Calculated properties

DFT-PBE predicts that HfSiO4 (hafnium silicate) (space group No. 65) (+0.75% uniaxial strain along [001]) has a lowest optical phonon frequency at Γ (imaginary shown as negative) of 152.6 1/cm. DFT (r2SCAN) gives ordered Rb0.5K0.5Cl (space group No. 123) (+1% uniaxial strain along [100]) a computed bandgap energy of 5.60 eV. SevenNet-l3i5 (machine-learned potential) gives Cu3ZnF8 (copper zinc fluoride) (space group No. 65) an average volume per atom of 11.8 A^3/atom. PET-OMat-S (machine-learned potential) gives Pb5Si3 (lead silicide) (space group No. 160) an average volume per atom of 33.8 A^3/atom. GFN1-xTB (tight binding) gives GaB3N4 (space group No. 44) (at 3 GPa) an average electron effective mass of 0.67 m_e. DFT (r2SCAN) gives Zr2N2O (space group No. 139) an average volume per atom of 17.8 A^3/atom. DFT-PBE gives Ga2AlAs2Sb (space group No. 119) (+0.5% biaxial strain in the (001) plane) a strain perpendicular to the (001) plane of -0.461 %. spline MEAM (force field) predicts that diamond cubic Si (space group Fd-3m) has a bulk elastic modulus of 97 GPa. In the lab, it shows a bulk modulus of 99 GPa (experimental reference value). DFT (LDA) predicts that YScAlN3 (space group P3m1) (-1.2% uniaxial strain along [1-100]) has an energy relative to the unstrained structure of 1.647 meV atom⁻¹ and a uniaxial stress (+ tensile, − compressive) of -3.907 GPa. PET-OMat-S (machine-learned potential) gives AlNbO4 (aluminum niobate) (space group No. 65) (+2% biaxial strain in the (001) plane) an average volume per atom of 11.0 A^3/atom. DFT-PBE predicts that RbO3Br (space group No. 160) (remark: without LO-TO splitting) has a highest phonon wavenumber at q = 0 (without LO–TO splitting) of 759 1/cm. PET-OMAD-S (machine-learned potential) predicts that full-Heusler TiFe2Sn (-0.5% biaxial strain in the (001) plane) (remark: without LO-TO splitting) has a highest phonon wavenumber at q = 0 (without LO–TO splitting) of 270 1/cm. DFT-PBE predicts that KBiHf2S6 (potassium bismuth hafnium sulfide) (space group No. 123) has a computed direct band gap of 0.499 eV. hybrid DFT (HSE06) gives NaTi2CSb (space group P4/mmm) a computed bandgap energy of 0.00 eV. PBE+SOC gives TiMoN2 (space group P-3m1) (remark: doubtful) an electronic DOS in a window of about ±0.2 eV centered on the Fermi energy of 0.281 states/eV per atom. PBE+U predicts that Cs2LiCoF6 (cesium lithium cobalt fluoride) (space group No. 164) has a net magnetization of 0.40 μ_B/atom.